{"formula": "antipolar Pbca Hf0.5Zr0.5O2 (100) slab in vacuum (6 cation layers)", "case": "indexed using lattice parameters 10.0, 5.2 and 5.1 Å, alternating planes of hafnium and zirconium, uptake of 1 NH3 per 27 Å² cell on each face", "xc": "LDA on r2SCAN+rVV10 geometries", "remark": "not checked against measurements", "surface energy (mean of both faces, relative to the crystal and free NH3 at 0 K) [J/m²]": 0.92, "energy with respect to the bulk monoclinic (P21/c) phase and isolated NH3 at 0 K [meV per cation]": 281.6, "parent-crystal ΔE vs. bulk monoclinic (P21/c) [meV per cation]": 26.8}